First-principles data

Task: estimate the mBEEF result for ZrRh6Al (space group P4/mmm) (+1% biaxial strain in the (001) plane).
Answer: density of states N(E) averaged over approximately EF ± 0.2 eV 0.701 states/eV per atom

Task: estimate the DFT-HSE06 result for C12H36Cl12O6S6Tc3 (space group P-1, #2) (under 3 GPa).
Answer: largest atomic spin magnetic moment 2.267 μB

Task: estimate the rSCAN result for MgCu4P2 (space group P42/mnm) (remark: doubtful).
Answer: density of states N(E) averaged over approximately EF ± 0.4 eV 0.125 states/eV per atom

Task: estimate the BEEF-vdW result for Ru2Rh2Co (space group R3m, #160) (remark: doubtful: it includes the strain energy of another functional's geometry).
Answer: E_form 0.11 eV per atom

Q: What does DFT-r2SCAN give for LaMnPdSb2 (space group P4/nmm, #129)?
A: The net magnetic moment μ is 0.80 μB/atom.

Q: What does DFT-HSE06 give for MgNi4Sb2 (space group R-3m, #166) (remark: doubtful: it relaxed to a cell whose proportions differ from the given one's by over 8%)?
A: The density of states N(E) averaged over approximately EF ± 0.2 eV is 0.459 states/eV per atom.

Task: estimate the DFT-r2SCAN result for LuCoGe3 (space group I4mm).
Answer: density of states N(E) averaged over approximately EF ± 0.2 eV 0.273 states/eV per atom

Task: estimate the revTPSS result for ordered InP0.2Sb0.8 (space group R3m, #160).
Answer: atomic volume 33.2 Å3/atom